XeF$_{2}$ on amorphous Al$_{2}$O$_{3}$ (7.2 F per nm²), intact molecule, surface coverage 0.90 nm^-2 by r2SCAN+rVV10 (remark: one small patch, and a learned potential made the glass; the surface is metastable, as it has a lower form; at best metastable, as a reacted form is lower in r2SCAN+rVV10) → shortest bond from adsorbate F to surface Al 1.85 Å, largest change in Xe-F bond length on adsorption 0.177 Å